Calculated properties

Formula	Symmetry	System	Method	Remark	Atomic spin population (Voronoi partitioning) [electrons]
o-hafnium oxide	Pca21, #29	nearest-neighbor Zr(Hf)–O(i) pair, charge -1, spin 1/2, about C1 symmetry, nucleus: Hf with 8 O at 2.06 to 2.48 Å, 2.1 Å from the atom with the most spin	r²SCAN on HSE06 geometries	this charge is never the stable one; the electron may be partly the host's own	-0.011